First-principles data

* VW (Pm-3m, No. 221): SCAN D(E) averaged from about 0.4 eV below to about 0.4 eV above EF 0.856 states/eV per atom
* Y3IrNi2 (P4/mmm, No. 123): HSE03 (remark: doubtful) D(E) averaged from about 0.2 eV below to about 0.2 eV above EF 0.494 states/eV per atom